Computed values

r2SCAN predicts that ScAg3Hg2 in C2/m has a formation energy per atom of -0.16 eV atom⁻¹.
HSE06 predicts that orthorhombic H8La3Na11O6 in Cmmm has an atomic volume of 14.8 A^3/atom.
r²SCAN+U predicts that orthorhombic Li4Mn2O8SnTi in P2221 has a magnetic moment per atom of 0.00 μB/atom.
the study of adsorption in HSE06 (starting from r²SCAN's structures) gives rhombohedral CaHf2O6Zn(0001) in R-3 an Ead of F using HSE06 of 2.58 eV.